monoclinic ZrO2 (P21/c), Te on O's site, on the O site with 4 Zr neighbours at a mean 2.21 Å, net spin 0 μB at charge +4 and 1 μB at charge +3
functional: HISS
remark: it has rearranged away from the named sites; one charge is never the lowest (negative U); an unsure charge correction; such values missed their lab check
emission FWHM at 0 K for electron capture in charge state +4: 0.51 eV